| Compound | Case | Functional | Bader charge of Ti (average) [e] | Bader charge of Hf (average) [e] | Bader charge of O (average) [e] |
|---|---|---|---|---|---|
| Ti-doped m-HfO2 (P21/c), 12.5 cat% Ti | clamped to the polar phase's (001) plane at +2% biaxial strain, in its own lowest orientation, one quasi-random Hf28Ti4O64 cell | r2SCAN+rVV10 | 2.35 | 2.72 | -1.34 |